First-principles data

r2SCAN + T-matrix and Boltzmann transport predicts that Se on O's site in β-Ga2O3 (C2/m) (threefold (two octahedral Ga neighbors) O site, charge +2, Se relaxed off the site, no free-carrier scattering, 1e20 defects/cm³, axes b < c < a) (remark: this method missed its lab check on dopants that give free carriers; the defect's scattering is probably a little low) has a lattice thermal conductivity along the a axis at 300 K of 10.8 W m-1 K-1, a lattice contribution to the thermal conductivity along [010] at 300 K of 15.4 W m-1 K-1 and a phonon thermal conductivity normal to the (001) plane at 300 K of 13.5 W m-1 K-1. PBEsol (partly with r2SCAN force constants) + T-matrix and Boltzmann transport predicts that N_i in 3C-silicon carbide (charge state +1, 2 unpaired electrons, free-carrier scattering neglected, defect concentration 1 × 10²⁰ cm⁻³) (remark: the same calculation in r2SCAN missed its lab check on dopants that give free carriers; the defect's scattering is probably a little low; leaves out scattering by the defect's spin or reorientation; may not be converged in the phonon mesh; from a small supercell, whose images affect the defect strongly) has a lattice thermal conductivity at 300 K with a boundary scattering length of 20 nm of 30.5 W m-1 K-1, a lattice thermal conductivity at 300 K with a boundary scattering length of 100 nm of 67.4 W m-1 K-1 and a lattice thermal conductivity at 300 K with a boundary scattering length of 1000 nm of 111 W m-1 K-1.